DFT results

La2PdAs2 (P6_3/mmc), nickel atom occupying a palladium lattice site, 1 in 6
functional: r2SCAN+rVV10
D(E) averaged from about 0.4 eV below to about 0.4 eV above E_F: 0.229 states/eV per atom

Hf4NbS10 (C2/m), P substituting for S (site 3 of 5), 1 in 30
functional: DFT-LDA
remark: doubtful: the cells may differ in a second way, such as a distortion that only some of them made, so their differences needn't come from the stated change
D(E) averaged from about 0.4 eV below to about 0.4 eV above E_F: 0.183 states/eV per atom

Sr5Ag3 (Fmmm), La substituting for Sr (4-fold site), 1 in 20
functional: GGA-PBEsol
D(E) averaged from about 0.4 eV below to about 0.4 eV above E_F: 0.765 states/eV per atom

Mg8In6AlCd (I4/mmm)
functional: vdW-DF-cx
D(E) averaged from about 0.4 eV below to about 0.4 eV above E_F: 0.375 states/eV per atom

Ba3Ta2O7 (I4/mmm), yttrium atom occupying a tantalum lattice site, 1 in 4
functional: GGA-PBEsol
D(E) averaged from about 0.4 eV below to about 0.4 eV above E_F: 0.242 states/eV per atom

YPt2Al3 (P6/mmm)
functional: HISS
D(E) averaged from about 0.4 eV below to about 0.4 eV above E_F: 0.296 states/eV per atom

BaCu6As2 (P4/mmm), phosphorus atom occupying an arsenic lattice site, 1 in 8
functional: HSE
D(E) averaged from about 0.4 eV below to about 0.4 eV above E_F: 0.167 states/eV per atom

TiMoN2 (P6_3/mmc), tungsten atom occupying a molybdenum lattice site, 1 in 8
functional: DFT-LDA
D(E) averaged from about 0.4 eV below to about 0.4 eV above E_F: 0.418 states/eV per atom

YNi6Ge6 (P6/mmm)
functional: DFT-LDA
D(E) averaged from about 0.4 eV below to about 0.4 eV above E_F: 0.546 states/eV per atom

Y8SiTe3Se3 (R-3m), bromine atom occupying a selenium lattice site, 1 in 6
functional: HSE
D(E) averaged from about 0.4 eV below to about 0.4 eV above E_F: 0.363 states/eV per atom

TiGa6 (P63/mmc), Mg substituting for Ti, 1 in 6
functional: DFT-LDA
D(E) averaged from about 0.4 eV below to about 0.4 eV above E_F: 0.381 states/eV per atom

MgCu2O3 (Pmmn)
functional: r2SCAN-L
D(E) averaged from about 0.4 eV below to about 0.4 eV above E_F: 0.355 states/eV per atom

ordered Fe3Ge0.5Si0.5 (P4/mmm), neutral iron monovacancy (next to 8 Fe, 2 Ge and 2 Si), 32-atom cell
functional: r²SCAN
D(E) averaged from about 0.4 eV below to about 0.4 eV above E_F: 0.513 states/eV per atom
spin polarisation near the Fermi level: -16.03 %
total spin moment m_s of the cell: 59.06 Bohr magnetons
largest local magnetic moment (spin contribution): 2.770 Bohr magnetons

SrYIr4 (F-43m), neutral antisite yttrium on the iridium sublattice, 24-atom cell
functional: AM05
D(E) averaged from about 0.4 eV below to about 0.4 eV above E_F: 0.734 states/eV per atom

L12 TiRh3, lead atom occupying a titanium lattice site, 1 in 8
functional: HSE
D(E) averaged from about 0.4 eV below to about 0.4 eV above E_F: 0.562 states/eV per atom

Pt3Cu2Al10 (I4/mmm), neutral Al-on-Pt antisite (site 1 of 2), 30-atom cell
functional: HSE
D(E) averaged from about 0.4 eV below to about 0.4 eV above E_F: 0.283 states/eV per atom